Simulation summary

Compound & Case & Theory & Remark & Result \\
\hline
the bcc Mo(110) / Al3-terminated C15 Al2La(111) junction & listed from the bottom up, matched at 12:3 surface cells, strained by up to 2.7%, close-packed rows parallel & DFT (PBEsol) & the same calculation in r2SCAN missed its lab check; an idealized interface & work of adhesion (between the lower Mo and the upper Al2La) 3.80 J/m² \\
bcc Mo(110) / Al-terminated θ-CuAl2(110) junction & listed from the bottom up, matched at 15:5 surface cells, strained by up to 2.8%, each crystal's close-packed rows turned from the last one's by 2° & RPBE & the same calculation in r2SCAN missed its lab check; an idealized interface & work of adhesion (between the lower Mo and the upper CuAl2) 2.57 J/m² \\
hcp-Re(0001)/fcc-Rh(111) heterointerface & listed from the bottom up, strained by up to 1.3%, close-packed rows parallel & DFT (PBEsol) & the same calculation in r2SCAN missed its lab check; an idealized interface & work of adhesion (between the lower Re and the upper Rh) 6.06 J/m² \\
hcp Ru(0001) – CsCl-type NiAl(110) heterointerface & listed from the bottom up, matched at 13:7 surface cells, strained by up to 1.1%, close-packed rows parallel & DFT (PBEsol) & the same calculation in r2SCAN missed its lab check; an idealized interface & work of adhesion (between the lower Ru and the upper NiAl) 4.31 J/m² \\
bcc V(110) / bcc Mo(110) junction & listed from the bottom up, strained by up to 2.8%, close-packed rows parallel & DFT (PBEsol) & the same calculation in r2SCAN missed its lab check; an idealized interface & work of adhesion (between the lower V and the upper Mo) 6.26 J/m² \\
2 atomic planes of cubic (rock-salt) TiN(001) sandwiched between two fcc Rh(111) electrodes & listed from the bottom up, matched at 16:11:16 surface cells, strained by up to 1.6%, each crystal's close-packed rows turned from the last one's by 4° then 4°, the two leads aligned & DFT (PBEsol) & the same calculation in r2SCAN missed its lab check; an idealized interface & work of adhesion (between the TiN and the upper Rh) 2.29 J/m² \\
B20 CoSi(001) / 4 atomic planes of hcp Ru(0001) / B20 CoSi(001) junction & listed from the bottom up, matched at 5:15:5 surface cells, strained by up to 1.7%, each crystal's close-packed rows turned from the last one's by 3° then 3° & DFT (PBEsol) & the same calculation in r2SCAN missed its lab check; an idealized interface & work of adhesion (between the Ru and the upper CoSi) 4.03 J/m² \\
hcp Ru(0001) / Nb-terminated A15 Nb3Al(001) junction & listed from the bottom up, matched at 17:4 surface cells, strained by up to 1.6%, each crystal's close-packed rows turned from the last one's by 7° & DFT (PBEsol) & the same calculation in r2SCAN missed its lab check; an idealized interface & work of adhesion (between the lower Ru and the upper Nb3Al) 5.56 J/m² \\
hcp Ru(0001) / Si-terminated fluorite NiSi2(111) junction & listed from the bottom up, matched at 13:7 surface cells, strained by up to 1.7%, each crystal's close-packed rows turned from the last one's by 5° & DFT (PBEsol) & the same calculation in r2SCAN missed its lab check; an idealized interface & work of adhesion (between the lower Ru and the upper NiSi2) 3.85 J/m² \\
Rh(111) under a methylated silica monolayer that faces it with 4 hydroxyl groups per Si8O12 cell & a model of a low-k dielectric & rev-vdW-DF2 & not checked against measurements; an idealized interface & work of adhesion 0.253 J/m² \\
bcc Mo(110) / 1 atomic plane of rock-salt TiN(001) / bcc Mo(110) junction & listed from the bottom up, matched at 7:5:7 surface cells, strained by up to 2.6%, each crystal's close-packed rows turned from the last one's by 9° then 9° & r2SCAN meta-GGA & this method missed its lab check; an idealized interface; a layer is distorted or partly rebuilt & work of adhesion (between the TiN and the upper Mo) 2.89 J/m² \\
bcc Mo(110) / 7 atomic planes of N-terminated rock-salt TiN(111) / fcc Cu(111) junction & listed from the bottom up, matched at 10:9:12 surface cells, strained by up to 1.9%, each crystal's close-packed rows turned from the last one's by 0° then 29° & DFT (PBEsol) & the same calculation in r2SCAN missed its lab check; an idealized interface & work of adhesion (between the lower Mo and the TiN) 5.81 J/m²; work of adhesion (between the TiN and the upper Cu) 2.36 J/m² \\
L12 Al3Sc(111) / C11b MoSi2(110) junction & listed from the bottom up, matched at 4:7 surface cells, strained by up to 1.8%, each crystal's close-packed rows turned from the last one's by 10° & r2SCAN meta-GGA & this method missed its lab check; an idealized interface & work of adhesion (between the lower Al3Sc and the upper MoSi2) 2.40 J/m² \\
the bcc Mo(110) / one sheet of graphene / hcp Ru(0001) junction & listed from the bottom up, matched at 17:24:18 surface cells, strained by up to 2.6%, each crystal's close-packed rows turned from the last one's by 5° then 29°, taking the sheet's zigzag rows & vdW-DF-cx & the same calculation in r2SCAN missed its lab check; an idealized interface; a layer is distorted or partly rebuilt & work of adhesion (between the lower Mo and the graphene) 1.60 J/m²; work of adhesion (between the graphene and the upper Ru) 1.33 J/m² \\
hcp Ru(0001) / Mo-terminated W5Si3-type Mo5Si3(110) junction & listed from the bottom up, matched at 16:3 surface cells, strained by up to 1.3%, each crystal's close-packed rows turned from the last one's by 9° & RPBE & the same calculation in r2SCAN missed its lab check; an idealized interface; a lower structure may exist & work of adhesion (between the lower Ru and the upper Mo5Si3) 4.13 J/m² \\
rock-salt TiN(001) / C11b MoSi2(110) junction & listed from the bottom up, matched at 12:6 surface cells, strained by up to 2%, each crystal's close-packed rows turned from the last one's by 3° & RPBE & the same calculation in r2SCAN missed its lab check; an idealized interface & work of adhesion (between the lower TiN and the upper MoSi2) 0.77 J/m² \\
the fcc Cu(111) / L12 Al3Lu(111) junction & listed from the bottom up, matched at 16:3 surface cells, strained by up to 0.4%, each crystal's close-packed rows turned from the last one's by 30° & RPBE & the same calculation in r2SCAN missed its lab check; an idealized interface & work of adhesion (between the lower Cu and the upper Al3Lu) 1.99 J/m² \\
(111)/(110) interphase boundary between fcc iridium and CsCl-structure NiAl & listed from the bottom up, matched at 13:7 surface cells, strained by up to 1.4%, close-packed rows parallel & RPBE & the same calculation in r2SCAN missed its lab check; an idealized interface & work of adhesion (between the lower Ir and the upper NiAl) 3.54 J/m² \\
Cu/TaN/Cu trilayer of fcc Cu(111) and N-terminated rock-salt TaN(111), 7 atomic planes thick & listed from the bottom up, matched at 13:9:13 surface cells, strained by up to 1.5%, each crystal's close-packed rows turned from the last one's by 14° then 14°, the two leads aligned & r2SCAN meta-GGA & this method missed its lab check; an idealized interface; a layer is distorted or partly rebuilt & work of adhesion (between the TaN and the upper Cu) 1.01 J/m² \\
the bcc Mo(110) / 6 atomic planes of Ta-terminated anti-CdI2-type Ta2N(0001) / bcc Mo(110) junction & listed from the bottom up, matched at 9:8:9 surface cells, strained by up to 2.5%, close-packed rows parallel & r2SCAN meta-GGA & this method missed its lab check; an idealized interface & work of adhesion (between the Ta2N and the upper Mo) 5.68 J/m² \\
bcc Mo(110) / MnP-type NiSi(010) junction & listed from the bottom up, matched at 12:3 surface cells, strained by up to 1%, each crystal's close-packed rows turned from the last one's by 22° & DFT (PBEsol) & the same calculation in r2SCAN missed its lab check; an idealized interface & work of adhesion (between the lower Mo and the upper NiSi) 4.19 J/m² \\
bcc Mo(110) / CrB-type ZrAl(001) junction & listed from the bottom up, matched at 14:5 surface cells, strained by up to 2.1%, each crystal's close-packed rows turned from the last one's by 7° & r2SCAN meta-GGA & this method missed its lab check; an idealized interface; it has moments that may be an artifact; a lower structure may exist & work of adhesion (between the lower Mo and the upper ZrAl) 3.79 J/m² \\
bcc Mo(110) / D513 Ni2Al3(11-20) junction & listed from the bottom up, matched at 9:2 surface cells, strained by up to 1.9%, each crystal's close-packed rows turned from the last one's by 12° & DFT (PBEsol) & the same calculation in r2SCAN missed its lab check; an idealized interface & work of adhesion (between the lower Mo and the upper Ni2Al3) 3.87 J/m² \\
fcc Cu(111)–fcc Cu(111) contact with a bcc Ta(110) interlayer 7 monolayers thick & listed from the bottom up, matched at 14:10:14 surface cells, strained by up to 2.1%, each crystal's close-packed rows turned from the last one's by 9° then 9°, the two leads aligned & r2SCAN meta-GGA & this method missed its lab check; an idealized interface & work of adhesion (between the Ta and the upper Cu) 3.49 J/m² \\